Crystal; Space group; Case; Theory; Remark; Result
Au2NiLa; Cmcm, #63; -; GGA-PBEsol; -; lowest Γ-point phonon frequency excluding acoustic modes (imaginary reported as negative) 63.98 1/cm
MoNCl3; P-1; -; HISS; -; computed Eg 3.18 eV
HfSn2Se6; P-31m; sheet, 2 layers; HSE06+D3; doubtful: two programs disagree under rev-vdW-DF2; cleaving energy 0.22 J/m^2
ZnSr2SeO6; Fm-3m, #225; -; HSEsol; doubtful; hole effective mass (harmonic mean over directions) 1.079 mₑ
Ag2SbAlTe4; I-4, #82; Zn on the Ag site (site 2 of 2), 1 out of 10; PET-OMat-S (machine-learned potential); -; substitutional energy -0.23 eV
BiSb3Te6; Imm2, #44; -; GGA-PBEsol; -; ΔHf -0.02 eV/atom
AgPd8Fe2; C2/m, #12; (100) surface plane, 6.6 Å slab; PBEsol+SOC; -; work function 4.61 eV
Nb3CN2; R32, #155; neutral Nb vacancy defect (site 1 of 2), supercell of 48 atoms; GGA-PBEsol; -; electronic density of states near the Fermi level (within about 0.4 eV) 0.369 states/eV per atom